DFT results

TiN(100), initially bare, with N swapped for 2 O at 11.2 nm⁻², recoil ejection of O from the surface, O atom 0.08 Å below the topmost atom, with 2 O-Ti bonds to the surface, 11.31 eV recoil along the outward surface normal, 0.71 nm² cell, 0 K, single trajectory
functional: r2SCAN molecular dynamics
force on O at 4.71 fs (positive back toward the surface): 4.62 eV/Å
force on O at 9.97 fs (positive back toward the surface): 5.66 eV/Å
force on O at 15.22 fs (positive back toward the surface): 4.91 eV/Å
force on O at 22.88 fs (positive back toward the surface): 2.28 eV/Å
force on O at 31.93 fs (positive back toward the surface): 1.65 eV/Å
force on O at 42.42 fs (positive back toward the surface): 1.19 eV/Å